1. α-GaN, O interstitial, q = +1, S = 1/2, no electron-phonon scattering, defect density 1e20 cm⁻³, orientational average: r2SCAN + T-matrix and Boltzmann transport (remark: this method missed its lab check on dopants that give free carriers; the defect's scattering is probably a little low; leaves out scattering by the defect's spin or reorientation) reduction of the lattice thermal conductivity at 300 K 44 %, added thermal resistivity at 300 K 3.2 m K/kW
2. 4H-SiC, Zn-on-C substitution, polytype 4H, site C(h), charge state 0, 2 unpaired e⁻, defect conc. 1E20/cm³, avg. over directions: HSE06 (partly with r2SCAN force constants) + T-matrix and Boltzmann transport (remark: the same calculation in r2SCAN missed its lab check; leaves out scattering by the defect's spin or reorientation; may not be converged in the phonon mesh; from a small supercell, whose images affect the defect strongly) reduction of the lattice thermal conductivity at 300 K 71 %, added thermal resistivity at 300 K 5.1 m K/kW
3. alpha-Ga2O3 (#167), H-on-O substitution, +1 charge state, 1 × 10²⁰ defects per cm³, excluding scattering by free carriers, isotropic average: r2SCAN + T-matrix and Boltzmann transport (remark: this method missed its lab check on dopants that give free carriers; the defect's scattering is probably a little low) reduction of the lattice thermal conductivity at 300 K 6.4 %, added thermal resistivity at 300 K 4.2 m K/kW